{"compound": "cubic GaSc₃O", "space_group": "Pm3̄m, No. 221", "method": "DFT (PBEsol)", "bulk resistivity at room temperature [uOhm cm]": 26.2}
{"compound": "tetragonal InPtRu₂", "space_group": "I4/mmm, No. 139", "method": "DFT (PBEsol)", "bulk resistivity at room temperature [uOhm cm]": 21.5}
{"compound": "LaCuGe2", "space_group": "R-3m", "method": "r2SCAN meta-GGA", "bulk resistivity at room temperature [uOhm cm]": 49.5}
{"compound": "hexagonal RuWVC", "space_group": "P6̄m2, No. 187", "method": "r2SCAN meta-GGA", "bulk resistivity at room temperature [uOhm cm]": 35.9}
{"compound": "Cu7Te", "space_group": "Fm-3m", "method": "DFT (PBEsol)", "bulk resistivity at room temperature [uOhm cm]": 15.2}
{"compound": "tetragonal CuAuAg₂", "space_group": "P4/mmm, No. 123", "method": "r2SCAN meta-GGA", "bulk resistivity at room temperature [uOhm cm]": 2.9}
{"compound": "orthorhombic AlZnLa", "space_group": "Ima2, No. 46", "method": "DFT (PBEsol)", "remark": "doubtful", "bulk resistivity at room temperature [uOhm cm]": 59.7}
{"compound": "cubic InAu₂Hf", "space_group": "Fm3̄m, No. 225", "method": "r2SCAN meta-GGA", "bulk resistivity at room temperature [uOhm cm]": 19.8}
{"compound": "tetragonal InTi₂Si", "space_group": "P4/mmm, No. 123", "method": "DFT (PBEsol)", "bulk resistivity at room temperature [uOhm cm]": 27.2}
{"compound": "rhombohedral AlMo₃Nb₂", "space_group": "R3̄m, No. 166", "method": "DFT (PBEsol)", "bulk resistivity at room temperature [uOhm cm]": 17.2}
{"compound": "monoclinic TiNbSiGe₃", "space_group": "C2, No. 5", "method": "r2SCAN meta-GGA", "bulk resistivity at room temperature [uOhm cm]": 18.8}
{"compound": "hexagonal Ru₂W", "space_group": "P6₃/mmc, No. 194", "method": "DFT (PBEsol)", "bulk resistivity at room temperature [uOhm cm]": 16.3}
{"compound": "TaWCN", "space_group": "Pmn21", "method": "r2SCAN meta-GGA", "bulk resistivity at room temperature [uOhm cm]": 33.1}
{"compound": "ScIn3", "space_group": "I4/mmm", "system": "on the lattice of YIn3", "method": "r2SCAN meta-GGA", "bulk resistivity at room temperature [uOhm cm]": 21.2}
{"compound": "orthorhombic WTaHf", "space_group": "Imma, No. 74", "method": "r2SCAN meta-GGA", "bulk resistivity at room temperature [uOhm cm]": 30.8}
{"compound": "orthorhombic Cd₂CaSr", "space_group": "Amm2, No. 38", "method": "r2SCAN meta-GGA", "bulk resistivity at room temperature [uOhm cm]": 29.9}
{"compound": "tetragonal Ag₃CaGe", "space_group": "P4mm, No. 99", "method": "DFT (PBEsol)", "bulk resistivity at room temperature [uOhm cm]": 23.5}
{"compound": "trigonal Ni₂LaMgAs₂", "space_group": "P3̄m1, No. 164", "method": "DFT (PBEsol)", "bulk resistivity at room temperature [uOhm cm]": 35.5}
{"compound": "orthorhombic V₂HfTaN₄", "space_group": "Pmm2, No. 25", "method": "r2SCAN meta-GGA", "bulk resistivity at room temperature [uOhm cm]": 51.6}
{"compound": "IrO2", "space_group": "P42/mnm", "system": "+1% uniaxial strain along [110]", "observed": "unstrained IrO2 (rutile, P42/mnm): resistivity 49 μΩ cm (300 K)", "method": "r2SCAN meta-GGA", "bulk resistivity at room temperature [uOhm cm]": 8.9}
{"compound": "tetragonal ZnAgAu₂", "space_group": "P4/mmm, No. 123", "method": "DFT (PBEsol)", "bulk resistivity at room temperature [uOhm cm]": 4.8}
{"compound": "LaPd2B2C", "space_group": "I4/mmm", "method": "DFT (PBEsol)", "bulk resistivity at room temperature [uOhm cm]": 20.4}
{"compound": "orthorhombic AlGaAg₂Sr", "space_group": "Imm2, No. 44", "system": "using the SrAg₂GaSn cell parameters", "method": "DFT (PBEsol)", "bulk resistivity at room temperature [uOhm cm]": 34.0}
{"compound": "Pd2AuAl", "space_group": "P4/mmm", "method": "DFT (PBEsol)", "bulk resistivity at room temperature [uOhm cm]": 5.8}